| Crystal | Case | Theory | Remark | E_t − E_V (-2/-3, ML WS2) [eV] |
|---|---|---|---|---|
| S vacancy plus F close to the interface between amorphous HfO2 and a WS2 monolayer | 1.5 Å into the monolayer WS2 from interface 1 | HISS | one site in one model; one charge is only metastable; includes a wider rearrangement of the stack; its depth differs with its charge; the same calculation in HSE06 missed its lab check | 2.27 |